Calculated properties

| compound | space group | system | theory | remark | result |
|---|---|---|---|---|---|
| KVF2Cl2 | P4/mmm | - | r2SCAN-L | - | density of states within about 0.2 eV of the Fermi level 0.483 states/eV per atom; spin polarisation near the Fermi level 100 %; largest spin moment on one atom 1.852 μB |
| SnSiO4 | P6_3, hexagonal | - | rigid-ion Morse (force field) | doubtful | volume 23 Å³ per atom |
| ScNbS4 | P2/c, monoclinic | - | optB88-vdW | - | volume 21 Å³ per atom |
| MoSi2 | P4/mmm | on the lattice of MoAl2 | PBEsol | - | resistivity times mean free path, ρλ (along c) 7.975 10⁻¹⁶ Ω m² |
| Cd2Mg2SeTe3 | R3m | - | MS1 | - | volume 33 Å³ per atom |
| SnSi7 | I-42m, tetragonal | - | LDA | - | theoretical band gap 0.4 eV |
| Hf2WAl3 | R-3m | - | AM05 | - | volume 17 Å³ per atom |
| HfSi3C4 | R3m, rhombohedral | - | PBEsol | without LO-TO splitting | highest zone-center phonon frequency 870 cm⁻¹ |
| CdZnO2 | P-4m2 | - | r2SCANh | - | theoretical smallest direct gap 1.153 eV |
| WTaMoRu | P4mm, tetragonal | - | PBEsol+SOC | - | theoretical band gap 0.0 eV |
| Sc2Fe3Ir | R-3m, rhombohedral | - | HSE06 | doubtful | elastic constant C44 92.12 GPa; Poisson's ratio (Hill average) 0.252; longitudinal speed of sound in a polycrystal 5.492 km/s; transverse speed of sound in a polycrystal 3.162 km/s; elastic Debye temperature 416.5 K |
| BaCaSr2Au8 | C2/m | - | HISS | - | density of states within about 0.4 eV of the Fermi level 0.291 states/eV per atom |